## amorphous SiO₂ surface bearing 4.1 OH groups per nm², Mo(CO)6 adsorbed on a full inhibitor layer of (dimethylamino)trimethylsilane (bound by SiMe3(NMe2) + H* → SiC3H9* + C2H7N; 2.8 per nm²), less one molecule per cell,, 10 Pa gas pressure, 1.45 nm² cell
transition-state theory on rev-vdW-DF2//r2SCAN+rVV10 results
remark: not checked against measurements; one patch of a glass that a learned potential made; the slab has a lower form; with estimated vibrations
log10 of the equilibrium fractional coverage by the intact molecule, ignoring reactions (250 °C): -8.5

## amorphous Al2O3 with 7.2 OH per nm², diethylzinc adsorbed, 1.11 nm² cell, gas at 10 Pa
transition-state theory on rev-vdW-DF2//r2SCAN+rVV10 results
remark: not checked against measurements; one patch of a glass that a learned potential made; the slab has a lower form
log10 of the equilibrium fractional coverage by the intact molecule, ignoring reactions (250 °C): -5.7

## NH₂/NH-terminated amorphous Si₃N₄ (4.3 NH₂/nm², 4.3 NH/nm²), HfI4 adsorbed on a full inhibitor layer of acetic acid (bound by AcOH + NH2* → C2H3O2* + NH3; 4.3 per nm²), less one molecule per cell,, 10 Pa gas pressure, 1.16 nm² cell
transition-state theory on ωB97M-V//r2SCAN+rVV10 results
remark: not checked against measurements; one patch of a glass that a learned potential made; the slab has a lower form; with estimated vibrations
log10 of the equilibrium fractional coverage by the intact molecule, ignoring reactions (250 °C): 0.0

## amorphous HfO₂ surface bearing 6.7 OH groups per nm², dicarbonyl(cyclopentadienyl)(ethyl)ruthenium adsorbed, 10 Pa gas pressure, 1.19 nm² cell
transition-state theory on HSE06-D3(BJ)//r2SCAN+rVV10 results
remark: not checked against measurements; one patch of a glass that a learned potential made
log10 of the equilibrium fractional coverage by the intact molecule, ignoring reactions (250 °C): -3.0

## bare Cu(111), HfCl4 adsorbed on a full inhibitor layer of 1-octanethiol (bound by OctSH → C8H17S* + ½ H2; 6.1 per nm²), less one molecule per cell,, 1.48 nm² cell, gas at 10 Pa
transition-state theory on r2SCAN+rVV10 results
remark: not checked against measurements; with estimated vibrations
log10 of the equilibrium fractional coverage by the intact molecule, ignoring reactions (250 °C): -8.9

## bare Ru(0001), tetrakis(dimethylamido)hafnium adsorbed on a full inhibitor layer of butylamine (bound by BuNH2 → C4H10N* + ½ H2; 2.5 per nm²), 1.57 nm² cell, gas at 10 Pa
transition-state theory on r2SCAN+rVV10 results
remark: not checked against measurements; with estimated vibrations
log10 of the equilibrium fractional coverage by the intact molecule, ignoring reactions (250 °C): -6.5

## TiN(111) capped by 1 ML O in the next-layer N positions, with one in three O bearing H, dicarbonyl(methylcyclopentadienyl)(nitrosyl)molybdenum adsorbed, 10 Pa gas pressure, 0.93 nm² cell
transition-state theory on rev-vdW-DF2//r2SCAN+rVV10 results
remark: not checked against measurements
log10 of the equilibrium fractional coverage by the intact molecule, ignoring reactions (250 °C): -7.2

## W (110), bare, MoO2Cl2 adsorbed, 10 Pa gas pressure, 1.13 nm² cell
transition-state theory on rev-vdW-DF2//r2SCAN+rVV10 results
remark: this method missed its lab check on desorption; the adsorbed molecule has a nearly broken bond
log10 of the equilibrium fractional coverage by the intact molecule, ignoring reactions (250 °C): 0.0

## Mo (110), bare, benzenethiol adsorbed, 10 Pa gas pressure, 1.12 nm² cell
transition-state theory on r2SCAN+rVV10 results
log10 of the equilibrium fractional coverage by the intact molecule, ignoring reactions (250 °C): 0.0